Calculated properties

Compound  Symmetry  Theory  Calculated band-gap energy [eV]
NaBa2ReN4  P21/m  DFT (r2SCAN)  2.5
K₂YF₅  Pnma, #62  hybrid DFT (HSE06)  9.2